Formula	Space group	System	lab value	Method	Remark	Result
MgO4Zn3	Pm-3m	-	-	PW91	-	E_form -1.69 eV atom⁻¹
tetragonal strontium titanate	I4/mcm	(100) face, thickness t = 8.3 Å	-	GGA-PBE	-	⟨dNN⟩ 2.015 Å; film thickness (nucleus to nucleus) 7.622 Å; shortest interatomic contact 1.768 Å
Cl2CrO2V	-	sheet	-	HSE	-	maximum local spin moment 2.491 Bohr magnetons
Cr2MoSi6	C222	-	-	PET-OMAD-S (machine-learned potential)	-	volume per atom 12.2 Å³/atom
arsenic triselenide	C2/m	sheet, 3-layer slab	bulk As2Se3 (phase not stated): smallest direct gap 2.0 eV (single crystal, 300 K, optical absorption)	HSE03	-	calculated minimum direct band gap 1.047 eV
wurtzite magnesium telluride	-	neutral vacant Mg site, tellurium-rich, 36 atoms/cell	-	SevenNet-l3i5 (machine-learned potential)	-	formation energy 0.48 eV
β-yttrium disilicate	-	(110) face, thickness t = 5.4 Å	-	HSE06@PBE	-	valence band maximum below the vacuum level 7.42 eV
AlCu	Pmmn	(001) face, thickness t = 5.2 Å	-	PBE+D4	-	electronic density of states near the Fermi level (within about 0.2 eV) 0.330 states/eV per atom
Al2AsSb	Pmn2_1	-	-	GGA-PBEsol	-	E_form -0.25 eV atom⁻¹
CoMnSi	Pnma	(100) face, thickness t = 5.6 Å	-	BLYP	-	electronic density of states near the Fermi level (within about 0.2 eV) 0.663 states/eV per atom; spin polarization near the Fermi level -28.30 %; maximum local spin moment 3.436 Bohr magnetons
silver thioarsenate	P-43m	neutral Ag self-interstitial, calculated in a cell of 32 atoms	-	GGA-PBE	-	electronic density of states near the Fermi level (within about 0.4 eV) 0.168 states/eV per atom
AgH2LiPt	C2/c	-	-	SCAN	doubtful: it includes the strain energy of another functional's geometry	E_form -0.24 eV atom⁻¹